DFT results

[DFT (r2SCAN)] Ca2Pt3Zn [R-3m], neutral N interstitial, 24-atom cell, from the pure elements: E_form = 1.78 eV
[hybrid DFT (HSE06)] orthorhombic AlAsInSb [Pmn2_1], neutral point defect As_Al, cell size N_atoms = 32: computed max. energy gap near E_F = 0.423 eV, computed energy gap between occupied and unoccupied states = 0.423 eV
[rSCAN] trigonal Al2AsBP2 [P3m1], point defect Sb_P (next to 1 B), 1 out of 18 (remark: doubtful: it includes the strain energy of another functional's geometry): substitution energy = 2.31 eV
[mBEEF] orthorhombic iridium(III) sulfide (Ir2S3) [Pbcn], (010) face, slab thickness = 9.0 Å (remark: doubtful: it includes the strain energy of another functional's geometry): γ_surf = 1.34 J/m2